Calculated properties

NbHfO₄ [I4̄m2, No. 119] (under an applied pressure of 12 GPa) was studied in GGA-PBEsol, where its ρλ along the c-axis equals 21.24 10⁻¹⁶ Ω m².
Cu₅W [P6̄2m, No. 189] was studied in GGA-PBEsol, where its ρλ along the c-axis equals 16.03 10⁻¹⁶ Ω m², its ν (Hill average) equals 0.343, its polycrystalline longitudinal sound velocity equals 5.005 km/s, its isotropic aggregate VS equals 2.446 km/s and its Debye temperature from elastic constants equals 356.2 K.
Ta₃CN₂ [P6̄2m, No. 189] was studied in r²SCAN, where its ρλ along the c-axis equals 23.97 10⁻¹⁶ Ω m².
Within GGA-PBEsol, rutile-type IrO₂ (-1.5% axial strain in the [001] direction) is found to have a ρλ along the c-axis of 16.27 10⁻¹⁶ Ω m², an E_strained − E_unstrained of 3.757 meV per atom and an axial stress under uniaxial loading (tensile positive) of -7.518 GPa.
BaPd2Al3 [P6/mmm] (on the lattice of BaCu2Al3) was studied in GGA-PBEsol, where its ρλ along the c-axis equals 8.604 10⁻¹⁶ Ω m².
Within r²SCAN, RuLaGe [P4/nmm, No. 129] is found to have a ρλ along the c-axis of 13.34 10⁻¹⁶ Ω m².
AgNiSn [P4/nmm] was studied in r²SCAN, where its ρλ along the c-axis equals 13.77 10⁻¹⁶ Ω m².
Within GGA-PBEsol, ZrScP [P4/nmm, No. 129] (keeping the ScTiP lattice) is found to have a ρλ along the c-axis of 17.84 10⁻¹⁶ Ω m².
HfTaSi₂P₂ [P4mm, No. 99] was studied in r²SCAN, where its ρλ along the c-axis equals 57.98 10⁻¹⁶ Ω m².
ZrHfB₄ [P6/mmm, No. 191] was studied in r²SCAN, where its ρλ along the c-axis equals 25.90 10⁻¹⁶ Ω m².
AlCaSi [I4₁md, No. 109] was studied in r²SCAN, where its ρλ along the c-axis equals 22.95 10⁻¹⁶ Ω m².
Within GGA-PBEsol, InPdTi [P6₃/mmc, No. 194] (keeping the TiPdAl lattice) is found to have a ρλ along the c-axis of 5.009 10⁻¹⁶ Ω m².